Calculated properties

With DFT-PBEsol, we obtain for the step along [010] on the Al-ended (100) surface of RuAl [Pm-3m] (unreconstructed, one layer high, from the vicinal (401) surface with terraces 11.9 Å wide, second lowest-energy edge termination in PBEsol at midway chemical potentials, whose least coordinated atom is Al with 8 neighbours, with 0.5 fewer Al atoms per period than the crystal and its terraces would have) (remark: the same calculation in r2SCAN+rVV10 missed its lab check) a step formation energy per period (chemical potentials midway between the pure elements' limits) of 1153 meV, a step formation energy per length (chemical potentials midway between the pure elements' limits) of 387.2 meV/Å, a step formation energy per period (Ru-rich, at pure Ru's chemical potential) of 846 meV and a step formation energy per period (Al-rich, at pure Al's chemical potential) of 1460 meV.

Calculations on the A step, running along a close-packed direction and exposing a square microfacet, on N-terminated (111) terraces of titanium mononitride (TiN) [Fm-3m] (unreconstructed single-layer step, vicinal (223) surface, terrace width 12.0 Å, second most stable edge termination in PBEsol at mid-range chemical potentials, lowest-coordinated atom Ti (CN 3), deficit of 1.3 N atoms per period relative to bulk and terraces) with DFT-PBEsol (remark: the same calculation in r2SCAN+rVV10 missed its lab check; the unreconstructed terrace may be unstable against steps) yield a step formation energy per period (chemical potentials midway between the pure elements' limits) of -886 meV, a step formation energy per length (chemical potentials midway between the pure elements' limits) of -297.4 meV/Å, a step formation energy per period (Ti-rich, at pure Ti's chemical potential) of -3477 meV and a step formation energy per period (N-rich, at pure N's chemical potential) of 1706 meV.

Calculations on the step along [001] on the (110) surface of NiAl [Pm-3m] (unreconstructed, one layer high, from the vicinal (210) surface with terraces 6.1 Å wide, lowest-energy edge termination in PBEsol at midway chemical potentials, whose least coordinated atom is Al with 8 neighbours, with 0.5 more Al atoms per period than the crystal and its terraces would have) with RPBE on rescaled PBEsol geometries (remark: the same calculation in r2SCAN+rVV10 missed its lab check) yield a step formation energy per period (chemical potentials midway between the pure elements' limits) of 340 meV, a step formation energy per length (chemical potentials midway between the pure elements' limits) of 116.5 meV/Å, a step formation energy per period (Ni-rich, at pure Ni's chemical potential) of 662 meV and a step formation energy per period (Al-rich, at pure Al's chemical potential) of 18 meV.

With DFT-PBEsol, we obtain for the open step along [11-2] on the (111) surface of CoSi2 (fluorite structure, unreconstructed, terrace ending in a whole Si-Co-Si layer, one layer high, from the vicinal (375) surface with terraces 9.4 Å wide, lowest-energy edge termination in PBEsol at midway chemical potentials, whose least coordinated atom is Si with 5 neighbours, with 1 more Si atom per period than the crystal and its terraces would have) (remark: the same calculation in r2SCAN+rVV10 missed its lab check) a step formation energy per period (chemical potentials midway between the pure elements' limits) of 1338 meV, a step formation energy per length (chemical potentials midway between the pure elements' limits) of 205.6 meV/Å, a step formation energy per period (Co-rich, at pure Co's chemical potential) of 1776 meV and a step formation energy per period (Si-rich, at pure Si's chemical potential) of 900 meV.

Calculations on the B step (close-packed, with a triangular microfacet) on the (111) surface of NiSi2 (fluorite structure, unreconstructed, terrace ending in a whole Si-Ni-Si layer, one layer high, from the vicinal (331) surface with terraces 7.7 Å wide, second lowest-energy edge termination in PBEsol at midway chemical potentials, whose least coordinated atom is Ni with 4 neighbours, with 1 fewer Si atom per period than the crystal and its terraces would have) with LDA on rescaled PBEsol geometries (remark: the same calculation in r2SCAN+rVV10 missed its lab check) yield a step formation energy per period (chemical potentials midway between the pure elements' limits) of 914 meV, a step formation energy per length (chemical potentials midway between the pure elements' limits) of 241.1 meV/Å, a step formation energy per period (Ni-rich, at pure Ni's chemical potential) of 569 meV and a step formation energy per period (Si-rich, at pure Si's chemical potential) of 1259 meV.

With r2SCAN+rVV10 on rescaled PBEsol geometries, we obtain for the step running along the [001] direction on the (110) facet of tungsten disilicide (WSi2) (C11b structure, unreconstructed, one layer high, from the vicinal (310) surface with terraces 4.5 Å wide) (remark: this method missed its lab check) a step formation energy per period of 1360 meV and a step formation energy per length of 174.3 meV/Å.

Calculations on the step running along the [1-10] direction on the (110) facet of copper (Cu) [Fm-3m] (unreconstructed, monatomic step, from vicinal (3 3 -1), terrace width 5.3 Å) with RPBE on rescaled PBEsol geometries (remark: the same calculation in r2SCAN+rVV10 missed its lab check) yield a step formation energy per period of 1 meV and a step formation energy per length of 0.4 meV/Å.

With DFT-PBEsol, we obtain for the step along [1-11] on the (110) surface of MoSi2 (C11b structure, unreconstructed, one layer high, from the vicinal (3 2 -1) surface with terraces 9.8 Å wide, lowest-energy edge termination in PBEsol at midway chemical potentials, whose least coordinated atom is Si with 5 neighbours, stoichiometric) (remark: the same calculation in r2SCAN+rVV10 missed its lab check) a step formation energy per period of 549 meV and a step formation energy per length of 121.6 meV/Å.